We ran rev-vdW-DF2//r2SCAN+rVV10 on α-quartz SiO2(10-10) with 7.6 vicinal silanols per nm², after adsorbing 4.6 HCl per nm² (1.31 nm² cell) and found that its shift of the vacuum level from the unmodified surface (against the potential deep in the slab) is 0.29 eV.

We ran rev-vdW-DF2//r2SCAN+rVV10 on GaN(0001), with three F for every four top Ga atoms, after replacing 1.0 N per nm² by 3 F each (surface area of 1.05 nm² per cell) (remark: a rebuilt layer, which a real surface needn't reach; the polar slab has an unscreened field) and found that its shift of the vacuum level from the unmodified surface (against the potential deep in the slab) is -0.44 eV.

We ran rev-vdW-DF2//r2SCAN+rVV10 on an initially adsorbate-free β-Si3N4(0001) surface in a rearranged configuration, with N atoms replaced at an areal density of 4.0 nm⁻², each by 3 Br (surface area of 1.50 nm² per cell) (remark: a rebuilt layer, which a real surface needn't reach) and found that its shift of the vacuum level from the unmodified surface (against the potential deep in the slab) is 0.11 eV.

We ran HSE06//r2SCAN+rVV10 on the clean AlN(10-10) surface after uptake of 13.0 Cl atoms/nm² (surface area of 0.93 nm² per cell) (remark: a rebuilt layer, which a real surface needn't reach) and found that its shift of the vacuum level from the unmodified surface (against the potential deep in the slab) is 2.54 eV.

We ran RPBE//r2SCAN+rVV10 on Ge(100)-(2×1), with one Cl on each dimer atom, after replacing 1.6 Cl per nm² by F (1.28 nm² cell) (remark: r2SCAN+rVV10 missed its lab check on level shifts) and found that its shift of the vacuum level from the unmodified surface (against the potential deep in the slab) is 0.14 eV.

We ran r2SCAN+rVV10 on hydroxylated MgO(111), with 13.1 bridging OH per nm², after replacing 13.1 OH per nm² by Br (0.92 nm² cell) (remark: a rebuilt layer, which a real surface needn't reach) and found that its shift of the vacuum level from the unmodified surface (against the potential deep in the slab) is 3.87 eV.

When initially bare tetragonal SrTiO3(001), TiO2-ended, after replacing 5.0 O per nm² by S (1.21 nm² cell) is calculated with HSE06//r2SCAN+rVV10 (remark: a rebuilt layer, which a real surface needn't reach), the shift of the vacuum level from the unmodified surface (against the potential deep in the slab) is 0.90 eV.

We ran r2SCAN+rVV10 on the clean GaAs(110) surface after uptake of 22.2 F atoms/nm² (surface area of 1.35 nm² per cell) (remark: a rebuilt layer, which a real surface needn't reach; this method missed its lab check on level shifts) and found that its shift of the vacuum level from the unmodified surface (against the potential deep in the slab) is 2.41 eV.

When hydroxyl-terminated monoclinic-phase ZrO2(001) carrying 7.5 bridging OH groups per nm², after 5.6 OH groups per nm² were each replaced by one F (surface area of 1.07 nm² per cell) is calculated with r2SCAN+rVV10, the shift of the vacuum level from the unmodified surface (against the potential deep in the slab) is 0.85 eV.

We ran r2SCAN+rVV10 on m-WO3(001), initially bare, θ(HBr) = 3.7 nm⁻² (surface area of 1.08 nm² per cell) and found that its shift of the vacuum level from the unmodified surface (against the potential deep in the slab) is 0.46 eV.

When HBr-covered 4H-SiC(11-20) (3.7 HBr per nm², starting from the bare surface) (surface area of 1.07 nm² per cell) is calculated with rev-vdW-DF2//r2SCAN+rVV10 (remark: r2SCAN+rVV10 missed its lab check on level shifts), the shift of the vacuum level from the unmodified surface (against the potential deep in the slab) is 0.22 eV.

We ran r2SCAN+rVV10 on initially bare Si(111), with adatoms and rest atoms (2×2), after adsorbing 5.9 HF per nm² (1.53 nm² cell) (remark: a rebuilt layer, which a real surface needn't reach; this method missed its lab check on level shifts) and found that its shift of the vacuum level from the unmodified surface (against the potential deep in the slab) is 0.59 eV.